First-principles data

formula, symmetry, system, method, remark, calculated band gap [eV]
MnHgCl₂, #12, "(010) plane strained biaxially by +2.4%, remaining dimensions unchanged", HSE, doubtful: it relaxed to a cell whose proportions differ from the given one's by over 8%, 2.71